Nb2TaAu2 intermetallic [I4/mmm], on the lattice of Nb2VAu2; PET-MAD-S 1.6 (machine-learned potential); elastic constant C44: 87.30 GPa; Poisson's ratio (Hill average): 0.352; longitudinal speed of sound in a polycrystal: 4.416 km/s; transverse speed of sound in a polycrystal: 2.110 km/s; elastic Debye temperature: 275.5 K
thallium selenide Tl2Se [P-3m1]; DFT-LDA (remark: doubtful: it relaxed to a cell whose proportions differ from the given one's by over 8%); elastic constant C44: 23.61 GPa; Poisson's ratio (Hill average): 0.314; longitudinal speed of sound in a polycrystal: 2.189 km/s; transverse speed of sound in a polycrystal: 1.140 km/s; elastic Debye temperature: 122.9 K
Li2Ta2Se3S [P3m1]; PET-OMat-S (machine-learned potential); elastic constant C44: 40.70 GPa; Poisson's ratio (Hill average): 0.240; longitudinal speed of sound in a polycrystal: 4.213 km/s; transverse speed of sound in a polycrystal: 2.465 km/s; elastic Debye temperature: 312.6 K
Cu3Ga2 [P-3m1]; PET-MAD-S 1.6 (machine-learned potential); elastic constant C44: 43.20 GPa; Poisson's ratio (Hill average): 0.345; longitudinal speed of sound in a polycrystal: 4.552 km/s; transverse speed of sound in a polycrystal: 2.214 km/s; elastic Debye temperature: 307.4 K
magnesium copper phosphide MgCuP [P4/nmm]; DFT (PBEsol); elastic constant C44: 58.74 GPa; Poisson's ratio (Hill average): 0.296; longitudinal speed of sound in a polycrystal: 6.049 km/s; transverse speed of sound in a polycrystal: 3.254 km/s; elastic Debye temperature: 440.6 K
Sr2CuGe [R3m]; DFT (r2SCAN) (remark: doubtful: differences from other cells or methods may come from unequal k-meshes, smearings or other settings); elastic constant C44: 3.72 GPa
Ni2CuSn2 intermetallic [P3m1]; PET-OMat-S (machine-learned potential); elastic constant C44: 45.36 GPa; Poisson's ratio (Hill average): 0.314; longitudinal speed of sound in a polycrystal: 4.655 km/s; transverse speed of sound in a polycrystal: 2.426 km/s; elastic Debye temperature: 319.8 K
Mn2Ni5Co intermetallic [P3m1]; MEAM (force field); elastic constant C44: 64.37 GPa; Poisson's ratio (Hill average): 0.310; longitudinal speed of sound in a polycrystal: 5.719 km/s; transverse speed of sound in a polycrystal: 3.000 km/s; elastic Debye temperature: 445.0 K